First-principles data

Ti<sub>8</sub>ON<sub>4</sub> (P-4m2) by r²SCAN => Ti c-axis RMS displacement at 298 K 0.060 Å, rms thermal displacement of Ti atoms normal to the c axis at 298 K 0.071 Å, O c-axis RMS displacement at 298 K 0.062 Å, rms thermal displacement of O atoms normal to the c axis at 298 K 0.069 Å, N c-axis RMS displacement at 298 K 0.062 Å, rms thermal displacement of N atoms normal to the c axis at 298 K 0.062 Å
ZnInON (Pca2<sub>1</sub>) by r²SCAN => root mean square displacement (RMSD) of Zn along the crystallographic a axis at 298 K 0.083 Å, root-mean-square displacement of zinc atoms along b at 298 K 0.080 Å, Zn c-axis RMS displacement at 298 K 0.088 Å, root mean square displacement (RMSD) of In along the crystallographic a axis at 298 K 0.076 Å, root-mean-square displacement of indium atoms along b at 298 K 0.076 Å, In c-axis RMS displacement at 298 K 0.079 Å
NaAgPbBr<sub>4</sub> (Imma) by r²SCAN+rVV10 => root mean square displacement (RMSD) of Na along the crystallographic a axis at 298 K 0.202 Å, root-mean-square displacement of sodium atoms along b at 298 K 0.214 Å, Na c-axis RMS displacement at 298 K 0.218 Å, root mean square displacement (RMSD) of Ag along the crystallographic a axis at 298 K 0.255 Å, root-mean-square displacement of silver atoms along b at 298 K 0.187 Å, Ag c-axis RMS displacement at 298 K 0.247 Å
La<sub>4</sub>MnOS<sub>6</sub> (P6<sub>3</sub>mc) by r²SCAN => S c-axis RMS displacement at 298 K 0.110 Å, rms thermal displacement of S atoms normal to the c axis at 298 K 0.117 Å
Rb<sub>2</sub>C<sub>2</sub>O<sub>4</sub> (Pbam) by r²SCAN => root mean square displacement (RMSD) of Rb along the crystallographic a axis at 298 K 0.140 Å, root-mean-square displacement of rubidium atoms along b at 298 K 0.140 Å, Rb c-axis RMS displacement at 298 K 0.146 Å, root mean square displacement (RMSD) of C along the crystallographic a axis at 298 K 0.114 Å, root-mean-square displacement of carbon atoms along b at 298 K 0.114 Å, C c-axis RMS displacement at 298 K 0.130 Å
CdInSbTe (R3m) by r²SCAN+rVV10 => Cd c-axis RMS displacement at 298 K 0.145 Å, rms thermal displacement of Cd atoms normal to the c axis at 298 K 0.158 Å, In c-axis RMS displacement at 298 K 0.139 Å, rms thermal displacement of In atoms normal to the c axis at 298 K 0.131 Å, Sb c-axis RMS displacement at 298 K 0.128 Å, rms thermal displacement of Sb atoms normal to the c axis at 298 K 0.122 Å
CsMnF4·2H2O (C2/c) by r²SCAN+U => root mean square displacement (RMSD) of F along the crystallographic a axis at 298 K 0.145 Å, root-mean-square displacement of fluorine atoms along b at 298 K 0.169 Å, F c-axis RMS displacement at 298 K 0.171 Å
GaBF<sub>4</sub> (Pnma) by r²SCAN => root mean square displacement (RMSD) of Ga along the crystallographic a axis at 298 K 0.204 Å, root-mean-square displacement of gallium atoms along b at 298 K 0.224 Å, Ga c-axis RMS displacement at 298 K 0.239 Å, root mean square displacement (RMSD) of B along the crystallographic a axis at 298 K 0.186 Å, root-mean-square displacement of boron atoms along b at 298 K 0.167 Å, B c-axis RMS displacement at 298 K 0.177 Å
orthorhombic Ni<sub>3</sub>(AsO<sub>4</sub>)<sub>2</sub> by r²SCAN+U => root mean square displacement (RMSD) of Ni along the crystallographic a axis at 298 K 0.064 Å, root-mean-square displacement of nickel atoms along b at 298 K 0.069 Å, Ni c-axis RMS displacement at 298 K 0.066 Å, root mean square displacement (RMSD) of As along the crystallographic a axis at 298 K 0.060 Å, root-mean-square displacement of arsenic atoms along b at 298 K 0.055 Å, As c-axis RMS displacement at 298 K 0.057 Å
CaAl<sub>2</sub>O(BO<sub>3</sub>)<sub>2</sub> (R-3c) by r²SCAN => O c-axis RMS displacement at 298 K 0.119 Å, rms thermal displacement of O atoms normal to the c axis at 298 K 0.097 Å
LiTa3O8 (C2/c) by r²SCAN => root mean square displacement (RMSD) of Li along the crystallographic a axis at 298 K 0.140 Å, root-mean-square displacement of lithium atoms along b at 298 K 0.175 Å, Li c-axis RMS displacement at 298 K 0.123 Å, root mean square displacement (RMSD) of Ta along the crystallographic a axis at 298 K 0.066 Å, root-mean-square displacement of tantalum atoms along b at 298 K 0.064 Å, Ta c-axis RMS displacement at 298 K 0.067 Å
Cu<sub>2</sub>ZrTe<sub>2</sub>S (C2/m) by r²SCAN => root mean square displacement (RMSD) of Te along the crystallographic a axis at 298 K 0.094 Å, root-mean-square displacement of tellurium atoms along b at 298 K 0.100 Å, Te c-axis RMS displacement at 298 K 0.091 Å, root mean square displacement (RMSD) of S along the crystallographic a axis at 298 K 0.101 Å, root-mean-square displacement of sulfur atoms along b at 298 K 0.095 Å, S c-axis RMS displacement at 298 K 0.104 Å